First-principles data

C14 MgCo2 in P63/mmc; GGA-PBE; formation enthalpy: 0.0 eV/atom
Cr2Nb4O13 in C2/m; r²SCAN+U; formation enthalpy: -2.8 eV/atom
RbNaSiF6 in F-43m; r²SCAN; formation enthalpy: -3.4 eV/atom
Lu2O2IBr in P21/m; HSEsol; formation enthalpy: -2.9 eV/atom
FeScIrO6 in P312; r²SCAN+U; formation enthalpy: -1.9 eV/atom
Mg2NBr in P-3m1; r²SCAN; formation enthalpy: -0.9 eV/atom
Np2Mo3Si4 in P21/c; r²SCAN; formation enthalpy: -0.6 eV/atom
NaPS3 in P21; r²SCAN; formation enthalpy: -0.7 eV/atom
double perovskite Cs2NaSbCl6 in Fm-3m; GGA-PBE; formation enthalpy: -1.6 eV/atom
PbMn4Fe3O12 in Im-3; r²SCAN; formation enthalpy: -1.7 eV/atom
MnFeF6 in I4/mmm; r²SCAN+U; formation enthalpy: -2.7 eV/atom
TlAsSe2 in R-3m; r²SCAN+rVV10; formation enthalpy: -0.2 eV/atom
Pt5Ga3 in Cmmm; GGA-PBE; formation enthalpy: -0.5 eV/atom
La5NiPb3 in P63/mcm; GGA-PBE; formation enthalpy: -0.5 eV/atom
Fe3O2Br5 in C2; r²SCAN+U+rVV10; formation enthalpy: -0.8 eV/atom
BaAl4S7 in Pmn21; r²SCANh; formation enthalpy: -1.6 eV/atom
RbKPdSb2 in Cmcm; r²SCAN+rVV10; formation enthalpy: -0.6 eV/atom
KNaAu2Se2 in P21/m; r²SCAN+rVV10; formation enthalpy: -0.7 eV/atom
Ba3Fe(CN)3 in P63/m; r²SCAN; formation enthalpy: -0.7 eV/atom
CsNbN2 in Fd-3m; r²SCAN; formation enthalpy: -1.0 eV/atom
Ni5O8 in R-3m; r²SCAN; formation enthalpy: -0.9 eV/atom
LiCuO2 in P3m1; r²SCAN+rVV10; formation enthalpy: -1.2 eV/atom
SrBe2F6 in P2; r²SCAN0; formation enthalpy: -3.8 eV/atom
Ba3Ho4O9 in R3; GGA-PBEsol; formation enthalpy: -3.3 eV/atom
Na2CdSe2 in Ibam; GGA-PBEsol; formation enthalpy: -0.9 eV/atom
Rb2PuF6 in R-3m; r²SCAN+rVV10; formation enthalpy: -3.5 eV/atom
tetragonal GeP in I4mm; r²SCAN+D4; formation enthalpy: 0.1 eV/atom [observed: GeP (C2/m): formation enthalpy -21 kJ/mol, or -0.109 eV/atom (298.15 K)]
Li2SrCa2 in I4/mmm; r²SCAN; formation enthalpy: 0.1 eV/atom
RbCaU2Se4 in R-3m; GGA-PBE; formation enthalpy: -1.3 eV/atom
Sc2ClF5 in Imm2; r²SCAN+rVV10; formation enthalpy: -4.0 eV/atom
GdRh6InB2 in Fm-3m; r²SCAN; formation enthalpy: -0.6 eV/atom
LiBC2 in C2/m; r²SCAN; formation enthalpy: -0.3 eV/atom